First-principles data

Q: What does r2SCAN meta-GGA give for V_O with added F near the a-ZrO$_2$/a-Al$_2$O$_3$ interface (in the amorphous Al$_2$O$_3$, 0.1 Å away from interface 1) (remark: one site in one model; a metastable level in HSE06; the glass itself may hold the carrier; the defect moves or rebonds away from this site; includes a wider rearrangement of the stack; the same calculation in HSE06 missed its lab check)?
A: The E(+1/0) − E$_V$, with E$_V$ of amorphous ZrO$_2$ is 3.81 eV.

Q: What does DD-PBE0 on HSE06 geometries give for C on N's site next to N on O's site in Si2N2O (Cmc21) (charge +1, spin 1/2, about C1 symmetry, nucleus: Si with 1 O at 1.61 Å, 2 N at 1.72 to 1.73 Å and 1 C at 1.89 Å, 2.93 Å from the atom with the most spin)?
A: The N↑ − N↓ in the atom's Voronoi cell is 0.031 electrons.

Task: estimate the rev-vdW-DF2 result for an ordered monolayer of the sulfonic acid C4H10O3S (R-SO3H → RSO3* + H*, R = butyl, H* on a surface anion) on bare rutile TiO2(110) (3.49 molecules per nm², 2 per cell) (remark: not checked against measurements; sensitive to the slab's thickness).
Answer: reaction energy per molecule relative to the uncoated surface and gas-phase molecules (negative = favorable) -2.13 eV and reaction energy per unit area relative to the uncoated surface and gas-phase molecules (negative = favorable) -7.4 eV/nm²

Q: What does HSE06 hybrid DFT give for diffusion of the pair of substitutional As and a vacancy on Si sites along the Σ5 (001) twist grain boundary in diamond-cubic Si (charge state q = 0) (remark: not checked against measurements)?
A: The defect formation energy difference ΔE$_f$ (segregated minus in bulk Si, negative if bound) is -2.15 eV.

Q: What does B2GP-PLYP-D3(BJ)//ωB97X-D3(BJ) give for gaseous Mn(CO)3 (name: tricarbonylmanganese) (remark: not checked against measurements; spin-contaminated; this method's vertical and adiabatic electronic energies are in an impossible order, so at least one is poor)?
A: The vertical first electron affinity is 1.08 eV.

Task: estimate the DLPNO-CCSD(T)/CBS//B3LYP-D4 plus ωB97M-V/SMD solvation result for the aqueous reaction of the F⁻ ion with BF$_2$-OSi(OH)$_3$ (a cluster representing borosilicate glass) that breaks the B-O bond (1 M etchant, 3 more waters treated explicitly, associative channel) (remark: this method missed its lab check; the vibrations don't confirm a saddle).
Answer: Gibbs energy of the second transition state relative to the separated reactants (B-F forms, B-O breaks and H transfer, 25 °C) 23.6 kJ/mol

Q: What does rev-vdW-DF2 give for Hf(cyclo[C(CH2)CHCHCHCH])(CH3O)(MeCp)(CH3) adsorbed on Hf/N-terminated HfN(100) (remark: an adsorbate's ring lies on the surface, and has nearly left its metal)?
A: The shortest Hf-N distance (adsorbate Hf, surface N) is 2.23 Å, the shortest Hf-Hf bond length at the adsorbate/surface interface is 3.13 Å, the shortest C-Hf distance (adsorbate C, surface Hf) is 2.40 Å, the shortest H-Hf distance (adsorbate H, surface Hf) is 2.23 Å, the shortest O-Hf distance (adsorbate O, surface Hf) is 2.12 Å and the longest Hf-C bond length in the adsorbate is 2.64 Å.

Task: estimate the r2SCAN+rVV10 result for one Ar atom in hydrogenated a-SiCN containing 21 atom % H (Si$_{46}$N$_{32}$C$_{26}$H$_{28}$ supercell) (at one cell's bottleneck, in a ring of 10 Si, 6 C and 4 N atoms, centred 1.69 Å from the nearest atom of the undisturbed glass, closest contact Ar to H 2.24 Å) (remark: not checked against measurements; the glass is a bond-switching model).
Answer: E$_a$ for permeation (highest transition state on the easiest route through the glass vs. the free gas) 0.82 eV, percolation barrier for diffusion through the glass, measured from the deepest site 1.00 eV and zero-point energy correction to the permeation barrier 0.02 eV

Q: What does PBEsol on rescaled r2SCAN geometries give for F migration by the interstitial mechanism in Re (P63/mmc) (remark: not checked against measurements; reaching this path from the most stable site may cost more)?
A: The E$_m$ (3D diffusion, without ZPE) is 1.52 eV and the activation energy for three-dimensional migration including r2SCAN zero-point energy is 1.49 eV.

Task: estimate the DFT-LDA result for the PtSSe/ZrS$_2$ heterobilayer (PtSSe on top, ordered S-Pt-Se from the bottom) at the midpoint between the AbC AcB and AbC BaC stackings (stacking sequence read from the bottom up, capital letters denote anions, lattice-matched by strain) (remark: not checked against measurements).
Answer: total energy relative to the AbC AcB stacking 22.03 meV per unit cell, d$_{int}$ (distance between the layers' facing atomic planes) 2.878 Å and electrostatic potential step Δφ across the slab (vacuum above minus below) 618.3 mV

Q: What does r2SCAN on r2SCAN+rVV10 geometries give for a Si atom (bonded to 3 Cl and Si, and to O of the surface) of intact adsorbed Si2Cl6 on bare ($\bar{1}$11) surface of monoclinic ZrO$_2$ (adsorbed at an areal density of 0.75/nm²) (remark: at best metastable, as a reacted form is lower)?
A: The initial-state Bader charge of Si (no core hole) is 2.53 e, the final-state Bader charge of Si, including the core-hole charge is 1.54 e and the extra electrons in the adsorbate's Bader volumes with the core hole relative to the ground state (overestimate of charge transfer) is 0.30.

Task: estimate the r2SCAN meta-GGA result for the Ti-Cl pair (Ti on Ru's site and Cl off-centre on a vacant Ru site) in Ru (P63/mmc) (96-site supercell, 2.29 Å apart, on lattice sites 2.71 Å apart, sharing 4 host neighbours, Cl beside 6 Ru).
Answer: nearest Cl–Ru separation 2.43 Å and displacement of Cl from the ideal lattice site 0.59 Å